Computed values

According to transition-state theory on r²SCAN+rVV10, HfCl4 adsorbed on a full inhibitor layer of 1-hexyne (bound by BuCCH → C6H9* + ½ H2; 6.1 per nm²), less one molecule per cell, on bare copper(111) (1.48 nm² cell, gas at 10 Pa) (remark: not checked against measurements; the adsorbed precursor has a lower state, perhaps behind a barrier; with estimated vibrations) has a base-10 logarithm of the equilibrium fractional coverage of the intact adsorbate at 250 °C, without reactions of -8.2.
At the transition-state theory on optB88-vdW//r²SCAN+rVV10 level, MoCl5 adsorbed on a full inhibitor layer of (dimethylamino)trimethylsilane (bound by SiMe3(NMe2) → SiC5H14N* + ½ H2; 1.9 per nm²), less one molecule per cell, on bare ruthenium(0001) (1.57 nm² cell, gas at 10 Pa) (remark: not checked against measurements; with estimated vibrations) shows a base-10 logarithm of the equilibrium fractional coverage of the intact adsorbate at 400 °C, without reactions of 0.0.
According to transition-state theory on r²SCAN+rVV10, HfCl4 adsorbed on a full inhibitor layer of bis(dimethylamino)dimethylsilane (bound by SiMe2(NMe2)2 + H* → SiC4H12N* + C2H7N; 2.0 per nm²), less one molecule per cell, on β-phase Si₃N₄(0001) covered by 6.0 OH and 6.0 NH per nm² (1.50 nm² cell, gas at 10 Pa) (remark: not checked against measurements; the slab has a lower form; with estimated vibrations) has a base-10 logarithm of the equilibrium fractional coverage of the intact adsorbate at 250 °C, without reactions of 0.0.
According to transition-state theory on optB88-vdW//r²SCAN+rVV10, (dimethylamino)trimethylsilane adsorbed on 0.50 ML O/W(110) in the (2×1) phase (3-fold hollow sites) (1.13 nm² cell, gas at 10 Pa) (remark: not checked against measurements) has a base-10 logarithm of the equilibrium fractional coverage of the intact adsorbate at 250 °C, without reactions of -5.9.
According to transition-state theory on rev-vdW-DF2//r²SCAN+rVV10, pentakis(dimethylamido)tantalum adsorbed on bare cobalt(0001) (0.84 nm² cell, gas at 10 Pa) (remark: this method missed its lab check on desorption; crowded by its periodic images) has a base-10 logarithm of the equilibrium fractional coverage of the intact adsorbate at 250 °C, without reactions of -3.3.
At the transition-state theory on HSE06-D3(BJ)//r²SCAN+rVV10 level, HfI4 adsorbed on a full inhibitor layer of (dimethylamino)trimethylsilane (bound by SiMe3(NMe2) + H* → SiC3H9* + C2H7N; 2.8 per nm²), less one molecule per cell, on OH-terminated amorphous SiO₂ (4.1 OH nm⁻²) (1.45 nm² cell, gas at 10 Pa) (remark: not checked against measurements; one patch of a glass that a learned potential made; the slab has a lower form; with estimated vibrations) shows a base-10 logarithm of the equilibrium fractional coverage of the intact adsorbate at 250 °C, without reactions of -4.0.
According to transition-state theory on ωB97M-V//r²SCAN+rVV10, bis(cyclopentadienyl)dimethylhafnium adsorbed on a full inhibitor layer of aniline (bound by aniline + OH* → C6H6N* + H2O; 4.2 per nm²), less one molecule per cell, on OH-terminated amorphous HfO₂ (6.7 OH nm⁻²) (1.19 nm² cell, gas at 10 Pa) (remark: not checked against measurements; one patch of a glass that a learned potential made; with estimated vibrations) has a base-10 logarithm of the equilibrium fractional coverage of the intact adsorbate at 250 °C, without reactions of -5.9.
According to transition-state theory on optB88-vdW//r²SCAN+rVV10, (2,4-dimethylpentadienyl)(ethylcyclopentadienyl)ruthenium adsorbed on pristine TiN(100) (1.16 nm² cell, gas at 10 Pa) (remark: not checked against measurements) has a base-10 logarithm of the equilibrium fractional coverage of the intact adsorbate at 250 °C, without reactions of -3.1.
At the transition-state theory on r²SCAN+rVV10 level, tricarbonyl(trimethylenemethane)ruthenium adsorbed on a full inhibitor layer of acetylacetone (enol) (bound by Hacac → C5H7O2* + ½ H2; 3.3 per nm²) on bare molybdenum(110) (1.54 nm² cell, gas at 10 Pa) (remark: not checked against measurements; with estimated vibrations) shows a base-10 logarithm of the equilibrium fractional coverage of the intact adsorbate at 250 °C, without reactions of -9.2.
At the transition-state theory on optB88-vdW//r²SCAN+rVV10 level, MoO2Cl2 adsorbed on a full inhibitor layer of ethanol (bound by EtOH + OH* → C2H5O* + H2O; 4.7 per nm²) on OH-terminated amorphous Ta₂O₅ (4.7 OH nm⁻²) (1.27 nm² cell, gas at 10 Pa) (remark: not checked against measurements; one patch of a glass that a learned potential made; the slab has a lower form; with estimated vibrations) shows a base-10 logarithm of the equilibrium fractional coverage of the intact adsorbate at 400 °C, without reactions of -8.0.
According to transition-state theory on HSE06-D3(BJ)//r²SCAN+rVV10, Mo(CO)6 adsorbed on a full inhibitor layer of aniline (bound by aniline + OH* → C6H6N* + H2O; 4.5 per nm²) on amorphous Al2O3 with 7.2 OH per nm² (1.11 nm² cell, gas at 10 Pa) (remark: not checked against measurements; one patch of a glass that a learned potential made; the slab has a lower form; with estimated vibrations) has a base-10 logarithm of the equilibrium fractional coverage of the intact adsorbate at 250 °C, without reactions of -9.5.
According to transition-state theory on ωB97M-V//r²SCAN+rVV10, Mo(CO)6 adsorbed on silicon (100) surface, 2×1 dimer reconstruction, with one hydrogen atom on each dimer atom (1.18 nm² cell, gas at 10 Pa) (remark: not checked against measurements) has a base-10 logarithm of the equilibrium fractional coverage of the intact adsorbate at 250 °C, without reactions of -8.7.